DFT results

| formula | space group | theory | Bi–O nearest-neighbor distance [Å] | Lu–O nearest-neighbor distance [Å] | Bi–Br nearest-neighbor distance [Å] |
|---|---|---|---|---|---|
| LuBi2O4Br | P4/mmm | r2SCAN | 2.22 | 2.35 | 3.47 |